DFT results

Q: What does transition-state theory with Eckart tunneling on ωB97M-V//ωB97X-D3(BJ) give for the gas-phase abstraction Si(CH3)3(N(CH3)2) + CH3 → Si(CH2)(CH3)2(N(CH3)2) + CH4?
A: The log10 of the rate constant in cm³ molecule⁻¹ s⁻¹ (100 °C, high-pressure limit) is -19.3, the log10 of the rate constant in cm³ molecule⁻¹ s⁻¹ (200 °C, high-pressure limit) is -18.2, the log10 of the rate constant in cm³ molecule⁻¹ s⁻¹ (300 °C, high-pressure limit) is -17.4 and the log10 of the rate constant in cm³ molecule⁻¹ s⁻¹ (400 °C, high-pressure limit) is -16.7.

Task: estimate the transition-state theory with Eckart tunneling on PW6B95-D3(BJ)//ωB97X-D3(BJ) result for the gas-phase abstraction Pt(CH3)2(cod) + OH → Pt(cyclo[CH2CH2CHCHCH2CHCHCH])(CH3)2 + H2O (cod: 1,5-cyclooctadiene) (remark: not checked against measurements; overstated, as the saddle lies below the reactants).
Answer: log10 of the rate constant in cm³ molecule⁻¹ s⁻¹ (100 °C, high-pressure limit) -10.0, log10 of the rate constant in cm³ molecule⁻¹ s⁻¹ (200 °C, high-pressure limit) -10.6, log10 of the rate constant in cm³ molecule⁻¹ s⁻¹ (300 °C, high-pressure limit) -10.9 and log10 of the rate constant in cm³ molecule⁻¹ s⁻¹ (400 °C, high-pressure limit) -11.2

Q: What does transition-state theory with Eckart tunneling on r2SCAN-D4//ωB97X-D3(BJ) give for the gas-phase reaction MoF6 + cyclo[NHSiH2NHSiH2] → Mo(cyclo[NSiH2NHSiH2])F5 + HF (second reactant: a molecular model of a silazane ring of two Si; surface modeled: silicon nitride) (remark: not checked against measurements; a structure keeps a stray imaginary mode)?
A: The log10 of the rate constant in cm³ molecule⁻¹ s⁻¹ (100 °C, high-pressure limit) is -22.8, the log10 of the rate constant in cm³ molecule⁻¹ s⁻¹ (200 °C, high-pressure limit) is -21.1, the log10 of the rate constant in cm³ molecule⁻¹ s⁻¹ (300 °C, high-pressure limit) is -20.0 and the log10 of the rate constant in cm³ molecule⁻¹ s⁻¹ (400 °C, high-pressure limit) is -19.2.

Task: estimate the transition-state theory with Eckart tunneling on r2SCAN-D4//ωB97X-D3(BJ) result for the gas-phase abstraction Ru(C2H5)Cp(CO)2 + NH2 → Ru(C2H4)Cp(CO)2 + NH3 (remark: not checked against measurements).
Answer: log10 of the rate constant in cm³ molecule⁻¹ s⁻¹ (100 °C, high-pressure limit) -13.5, log10 of the rate constant in cm³ molecule⁻¹ s⁻¹ (200 °C, high-pressure limit) -13.5, log10 of the rate constant in cm³ molecule⁻¹ s⁻¹ (300 °C, high-pressure limit) -13.4 and log10 of the rate constant in cm³ molecule⁻¹ s⁻¹ (400 °C, high-pressure limit) -13.4

Task: estimate the transition-state theory with Eckart tunneling on r2SCAN-D4//ωB97X-D3(BJ) result for the gas-phase reaction Ru(chd)(CO)2 + Si(OH)3(Si(OH)3) → Ru(Si(OH)3)2(chd)(CO)2 (second reactant: a molecular model of an oxygen vacancy, which is an Si-Si bond; surface modeled: silica; chd: 1,3-cyclohexadiene) (remark: not checked against measurements; overstated, as the saddle lies below the reactants).
Answer: log10 of the rate constant in cm³ molecule⁻¹ s⁻¹ (100 °C, high-pressure limit) -14.3, log10 of the rate constant in cm³ molecule⁻¹ s⁻¹ (200 °C, high-pressure limit) -14.9, log10 of the rate constant in cm³ molecule⁻¹ s⁻¹ (300 °C, high-pressure limit) -15.3 and log10 of the rate constant in cm³ molecule⁻¹ s⁻¹ (400 °C, high-pressure limit) -15.5

Q: What does transition-state theory with Eckart tunneling on PBE0-D3(BJ)//ωB97X-D3(BJ) give for the gas-phase reaction HfCl4 + cyclo[CH2SiH2CH2SiH2] → Hf(CH2SiH2CH2SiH2Cl)Cl3 (second reactant: a molecular model of a carbosilane ring of two Si; surface modeled: a low-k organosilicate) (remark: not checked against measurements; another of the model's groups binds in the highest saddle, which may lie too low)?
A: The log10 of the rate constant in cm³ molecule⁻¹ s⁻¹ (100 °C, high-pressure limit) is -27.7, the log10 of the rate constant in cm³ molecule⁻¹ s⁻¹ (200 °C, high-pressure limit) is -25.0, the log10 of the rate constant in cm³ molecule⁻¹ s⁻¹ (300 °C, high-pressure limit) is -23.2 and the log10 of the rate constant in cm³ molecule⁻¹ s⁻¹ (400 °C, high-pressure limit) is -21.9.

Q: What does transition-state theory with Eckart tunneling on PBE0-D3(BJ)//ωB97X-D3(BJ) give for the homogeneous gas-phase protolytic reaction between WO₂Cl₂ and CH₃OH producing WO₂(CH₃O)Cl and HCl (remark: the same calculation in ωB97M-V missed its lab check on rates)?
A: The log10 of the rate constant in cm³ molecule⁻¹ s⁻¹ (100 °C, high-pressure limit) is -16.9, the log10 of the rate constant in cm³ molecule⁻¹ s⁻¹ (200 °C, high-pressure limit) is -16.3, the log10 of the rate constant in cm³ molecule⁻¹ s⁻¹ (300 °C, high-pressure limit) is -15.9 and the log10 of the rate constant in cm³ molecule⁻¹ s⁻¹ (400 °C, high-pressure limit) is -15.6.

Q: What does transition-state theory with Eckart tunneling on r2SCAN-D4//ωB97X-D3(BJ) give for the gas-phase ligand exchange Ru(EtCp)2 + AlCl3 → Ru(EtCp)Cl + Al(EtCp)Cl2 (remark: not checked against measurements; in ωB97M-V at 300 °C it's limited by the products' separation, so only an upper bound)?
A: The log10 of the rate constant in cm³ molecule⁻¹ s⁻¹ (100 °C, high-pressure limit) is -39.2, the log10 of the rate constant in cm³ molecule⁻¹ s⁻¹ (200 °C, high-pressure limit) is -32.4, the log10 of the rate constant in cm³ molecule⁻¹ s⁻¹ (300 °C, high-pressure limit) is -28.0 and the log10 of the rate constant in cm³ molecule⁻¹ s⁻¹ (400 °C, high-pressure limit) is -24.9.

Task: estimate the transition-state theory with Eckart tunneling on r2SCAN-D4//ωB97X-D3(BJ) result for the gas-phase silylation Ir(acac)(cod) + Si2H6 → Ir(SiH3)(cod) + SiH3OC(CH3)(CHC(CH3)(O)) (acac: acetylacetonate, cod: 1,5-cyclooctadiene) (remark: not checked against measurements; a far lower saddle may exist).
Answer: log10 of the rate constant in cm³ molecule⁻¹ s⁻¹ (100 °C, high-pressure limit) -25.6, log10 of the rate constant in cm³ molecule⁻¹ s⁻¹ (200 °C, high-pressure limit) -21.8, log10 of the rate constant in cm³ molecule⁻¹ s⁻¹ (300 °C, high-pressure limit) -20.0 and log10 of the rate constant in cm³ molecule⁻¹ s⁻¹ (400 °C, high-pressure limit) -19.2

Q: What does transition-state theory with Eckart tunneling on PBE0-D3(BJ)//ωB97X-D3(BJ) give for the gas-phase ligand exchange SiBr4 + AlH3 → SiHBr3 + AlH2Br (remark: not checked against measurements; overstated, as the saddle lies below the reactants)?
A: The log10 of the rate constant in cm³ molecule⁻¹ s⁻¹ (100 °C, high-pressure limit) is -12.7, the log10 of the rate constant in cm³ molecule⁻¹ s⁻¹ (200 °C, high-pressure limit) is -12.9, the log10 of the rate constant in cm³ molecule⁻¹ s⁻¹ (300 °C, high-pressure limit) is -12.9 and the log10 of the rate constant in cm³ molecule⁻¹ s⁻¹ (400 °C, high-pressure limit) is -12.9.

Task: estimate the transition-state theory with Eckart tunneling on r2SCAN-D4//ωB97X-D3(BJ) result for the bimolecular gas-phase insertion step SiCl₂ + SiCl(CH₃)₃ → CH₃SiCl(CH₃)SiCl₂CH₃ (remark: the same calculation in ωB97M-V missed its lab check on rates; may be far slower at low pressure).
Answer: log10 of the rate constant in cm³ molecule⁻¹ s⁻¹ (100 °C, high-pressure limit) -27.9, log10 of the rate constant in cm³ molecule⁻¹ s⁻¹ (200 °C, high-pressure limit) -25.3, log10 of the rate constant in cm³ molecule⁻¹ s⁻¹ (300 °C, high-pressure limit) -23.6 and log10 of the rate constant in cm³ molecule⁻¹ s⁻¹ (400 °C, high-pressure limit) -22.3

Task: estimate the transition-state theory with Eckart tunneling on ωB97M-V//ωB97X-D3(BJ) result for the gas-phase reaction CH3CH2SH + SiF(OSiH3)3 → HF + Si(OSiH3)3(SCH2CH3) (second reactant: a molecular model of a fluoride; surface modeled: silica) (remark: not checked against measurements).
Answer: log10 of the rate constant in cm³ molecule⁻¹ s⁻¹ (100 °C, high-pressure limit) -38.8, log10 of the rate constant in cm³ molecule⁻¹ s⁻¹ (200 °C, high-pressure limit) -34.1, log10 of the rate constant in cm³ molecule⁻¹ s⁻¹ (300 °C, high-pressure limit) -31.0 and log10 of the rate constant in cm³ molecule⁻¹ s⁻¹ (400 °C, high-pressure limit) -28.7

Q: What does transition-state theory with Eckart tunneling on r2SCAN-D4//ωB97X-D3(BJ) give for the gas-phase reaction Mo(MeCp)(CO)2(NO) + Si(OH)4 → Mo(OSi(OH)3)(CO)2(NO) + MeCpH (second reactant: a molecular model of a silanol, in a model with no Si-H; surface modeled: silica; MeCpH: 1-methylcyclopentadiene) (remark: not checked against measurements; another of the model's groups binds in the highest saddle, which may lie too low; part of the path wasn't followed, so the barrier may be higher)?
A: The log10 of the rate constant in cm³ molecule⁻¹ s⁻¹ (100 °C, high-pressure limit) is -28.3, the log10 of the rate constant in cm³ molecule⁻¹ s⁻¹ (200 °C, high-pressure limit) is -25.8, the log10 of the rate constant in cm³ molecule⁻¹ s⁻¹ (300 °C, high-pressure limit) is -24.2 and the log10 of the rate constant in cm³ molecule⁻¹ s⁻¹ (400 °C, high-pressure limit) is -23.0.

Task: estimate the transition-state theory with Eckart tunneling on CCSD(T)//ωB97X-D3(BJ) result for the vapor-phase ligand metathesis of RhCl(CO)₂ with AlH₃ giving RhH(CO)₂ and AlH₂Cl (remark: not checked against measurements; in ωB97M-V at 300 °C it's limited by collisions, so only an upper bound; overstated, as the saddle lies below the reactants; the pair may be trapped as a complex; its basis overbinds saddles with such heavy atoms, so the barrier is probably too low).
Answer: log10 of the rate constant in cm³ molecule⁻¹ s⁻¹ (100 °C, high-pressure limit) -9.4, log10 of the rate constant in cm³ molecule⁻¹ s⁻¹ (200 °C, high-pressure limit) -9.3, log10 of the rate constant in cm³ molecule⁻¹ s⁻¹ (300 °C, high-pressure limit) -9.3 and log10 of the rate constant in cm³ molecule⁻¹ s⁻¹ (400 °C, high-pressure limit) -9.2

Task: estimate the transition-state theory with Eckart tunneling on r2SCAN-D4//ωB97X-D3(BJ) result for the gas-phase reaction Al(CH3CH(CH3)O)(CH3)2 + Si(O)(OSiH3)3 → Al(CH3CH(CH2)O)(CH3)2 + Si(OH)(OSiH3)3 (second reactant: a molecular model of a non-bridging oxygen, which is an Si-O radical; surface modeled: silica) (remark: not checked against measurements; in ωB97M-V at 300 °C it's limited by collisions, so only an upper bound; the pair has a much lower bound form, so the molecule may stay on the site instead; overstated, as the saddle lies below the reactants; the pair may be trapped as a complex).
Answer: log10 of the rate constant in cm³ molecule⁻¹ s⁻¹ (100 °C, high-pressure limit) -9.6, log10 of the rate constant in cm³ molecule⁻¹ s⁻¹ (200 °C, high-pressure limit) -9.5, log10 of the rate constant in cm³ molecule⁻¹ s⁻¹ (300 °C, high-pressure limit) -9.5 and log10 of the rate constant in cm³ molecule⁻¹ s⁻¹ (400 °C, high-pressure limit) -9.5

Q: What does transition-state theory with Eckart tunneling on PBE0-D3(BJ)//ωB97X-D3(BJ) give for the gas-phase oxidative addition Rh(hfac)(CO)2 + SiH4 → RhH(SiH3)(hfac)(CO)2 (hfac: hexafluoroacetylacetonate) (remark: the same calculation in ωB97M-V missed its lab check on rates; may be far slower at low pressure)?
A: The log10 of the rate constant in cm³ molecule⁻¹ s⁻¹ (100 °C, high-pressure limit) is -19.7, the log10 of the rate constant in cm³ molecule⁻¹ s⁻¹ (200 °C, high-pressure limit) is -18.3, the log10 of the rate constant in cm³ molecule⁻¹ s⁻¹ (300 °C, high-pressure limit) is -17.3 and the log10 of the rate constant in cm³ molecule⁻¹ s⁻¹ (400 °C, high-pressure limit) is -16.6.